Simulation summary

AlGaNi (No. 216); r2SCAN meta-GGA; cell volume per atom 14.8 Å³/atom
IrCuO2 (No. 12); r2SCAN meta-GGA; cell volume per atom 11.0 Å³/atom
Fe2Mo3SiC (No. 227); r2SCAN meta-GGA; cell volume per atom 12.3 Å³/atom
Fe4Ti3Ge (No. 123); r2SCAN meta-GGA; cell volume per atom 12.3 Å³/atom
Mg5SiP2 (C2/c); r2SCAN+rVV10; cell volume per atom 21.5 Å³/atom
Ti2TaVN6 (P-4m2); r2SCAN meta-GGA; cell volume per atom 10.7 Å³/atom
VN2O7 (P21/c); r2SCAN+U+rVV10; cell volume per atom 12.8 Å³/atom
CrTiF8 (P41212); r2SCAN+U+rVV10; cell volume per atom 12.2 Å³/atom
NbMnAuSnSi (Pmc21); r2SCAN meta-GGA; cell volume per atom 17.6 Å³/atom
VHfAlO6 (No. 14); r2SCAN meta-GGA; cell volume per atom 10.3 Å³/atom
VRhTe2 (No. 11); r2SCAN+rVV10; cell volume per atom 20.9 Å³/atom
Os3La2NaO11 (No. 201); r2SCAN meta-GGA; cell volume per atom 12.6 Å³/atom